DFT results

| crystal | system | method | remark | result |
|---|---|---|---|---|
| reaction Ni(CH<sub>2</sub>CHCH<sub>2</sub>)<sub>2</sub>* → Ni(CH<sub>2</sub>CHCH<sub>2</sub>)* + CH<sub>2</sub>CHCH<sub>2</sub>* on Al/Ni-terminated NiAl(110) precovered with 2.1 CH<sub>2</sub>CHCH<sub>2</sub> per nm² | supercell area of 0.94 nm² | RPBE//rev-vdW-DF2 | the reactant is unbound in this method, so this means little | transition-state energy relative to the adsorbed reactant 0.18 eV |
| dissociation of adsorbed CH<sub>3</sub>OH into adsorbed CH<sub>3</sub> and adsorbed OH on Ru(10-15) bearing 1.2 1,3-cyclohexadiene molecules per nm² | 1.69 nm² cell, chd: 1,3-cyclohexadiene | rev-vdW-DF2 | this method missed its lab check on clean surfaces' barriers | transition-state energy relative to the adsorbed reactant 1.44 eV; reverse barrier height, E<sub>b</sub>,rev, from products at infinite separation on the surface 2.66 eV; transition-state energy relative to the gas-phase reactant 0.63 eV |